Computed values

r2SCAN meta-GGA predicts that Mo substituting for Ru at the Σ3 (112)[1-10] symmetric tilt grain boundary in CsCl-type RuAl (2.29 solute atoms per nm²) has a minimum Mo-Ru internuclear distance of 2.35 angstrom, a minimum Mo-Al internuclear distance of 2.62 angstrom, a Bader charge of the Mo solute of -0.01 e and a solute-induced expansion normal to the boundary (relative to the clean boundary) of 0.04 angstrom.